Calculated properties

Q: What does DFT (PBEsol) give for gamma-Si3N4 (Fd-3m)?
A: The energy relative to the P63/m phase is 75.40 meV/atom.

Task: estimate the DFT (PBE) result for BAlAsSb (Pmm2) (keeping the BAlPSb lattice).
Answer: N(E) within ~0.2 eV of EF 0.247 states/eV per atom and average vF 5.216 10⁵ m/s

Q: What does HSE06@PBE give for Na3InF6 (Fm-3m) (at a pressure of 20 GPa)?
A: The calculated minimum direct band gap is 7.569 eV.

Task: estimate the DFT (PBEsol) result for La4Y2O9 (R3).
Answer: electron effective mass m* 1.11 m₀

Q: What does DFT (PBEsol) give for ordered In0.8Al0.2P (R3m) (under uniaxial strain of -2% in the [0001] direction)?
A: The electron effective mass m* is 0.08 m₀.

Task: estimate the PET-MAD-S 1.6 (machine-learned potential) result for Nb2Ti2CN3 (Cmmm).
Answer: bulk modulus K 279 GPa

Q: What does r2SCAN+rVV10 give for MgCr2Se4 (Fd-3m) (at 5 GPa)?
A: The net spin moment is 0.86 μ_B/atom.

Q: What does CHGNet 0.3.0 (machine-learned potential) give for Bi2RuFeO6 (R3)?
A: The mean atomic volume is 13.1 Å³/atom.

Task: estimate the HSE06@PBE result for ZrGeSi2O8 (C2/m) ((001) biaxial strain, ε∥ = +2.4%, ε⊥ = 0).
Answer: calculated minimum direct band gap 4.626 eV

Q: What does DFT (PBE) give for ordered CdS0.5Te0.5 (P3m1) (remark: doubtful: the gap is so narrow that the bands may be crossed or inverted)?
A: The calculated minimum direct band gap is 0.088 eV.

Q: What does DFT (PBE) give for NaW7 (P-4m2)?
A: The mean atomic volume is 16.5 Å³/atom.

Q: What does DFT (r2SCAN) give for Cu2HgSiTe4 (Ama2)?
A: The formation energy per atom is -0.12 eV per atom.